LaGe2BiO6 (R-3m) | r²SCAN | formation energy from the elements: -1.67 eV per atom
In₃AlAs₂Sb₂ (P4̄m2, no. 115), lattice fixed to that of In₃AlP₂Sb₂ | HSE | calculated band gap Eg: 0.87 eV
Cd-Li compound Cd₅Li₄ (I4/mmm, no. 139) | r²SCAN | ρ: 5.643 g/cm³ | avg. NN distance rNN: 2.869 Å | length of lattice vector a: 8.813 Å | unit-cell parameter c: 4.469 Å | mean distance between the cadmium site and the 12 closest atoms: 2.999 Å
SrPbZn₂O₂S₂ (P3m1, no. 156), uniaxially strained by +1.2% along [112̄0] | r²SCAN+rVV10 | length of lattice vector a: 3.857 Å | unit-cell parameter c: 11.80 Å | ρ: 5.653 g/cm³ | avg. NN distance rNN: 2.147 Å | shortest bond length from O to its first coordination sphere: 1.903 Å | maximum first-shell O–neighbour separation r_max: 1.920 Å
copper indium chromium selenide (CuInCr₄Se₈) (F4̄3m, no. 216), ↑↑↓↓ | r²SCAN | largest atomic spin magnetic moment: 2.841 Bohr magnetons | E − E(FM start): 46.66 meV per Cr atom
TiAg5 (P4/mmm) | r²SCAN | average volume per atom: 17.3 Å^3/atom
Cs₂HAuBr₆ (I4/mmm, no. 139) | GGA-PBEsol | formation energy from the elements: -1.04 eV per atom
La₂AsPO₈ (I4̄, no. 82), uniaxially strained by -1% along [100] | r²SCAN | average volume per atom: 12.8 Å^3/atom
Mn-Ru-Pd-Co compound MnRu₂PdCo₂ (P4mm, no. 99) | rVV10 (remark: not the ground state) | C13: 154.0 GPa | C33: 279.2 GPa | C44: 119.6 GPa | largest atomic spin magnetic moment: 3.104 Bohr magnetons | magneto-crystalline anisotropy energy per atom (positive values indicate an easy axis): -0.014 meV/atom | uniaxial magnetocrystalline anisotropy constant Ku (positive for easy axis): -0.166 MJ/m³
Mo-Ni compound Mo₂Ni (I4/mcm, no. 140), under biaxial strain of -0.8% in the (001) plane | EAM (force field) | energy relative to the unstrained structure: 2.675 meV/atom | half-trace of the in-plane stress tensor (compression negative): -3.791 GPa
Al₂GeO (I4̄2d, no. 122) | SevenNet-l3i5 (machine-learned potential) | bulk modulus: 213 GPa
Ge3O4 (Pbam) | GGA-PBEsol | bulk modulus: 73 GPa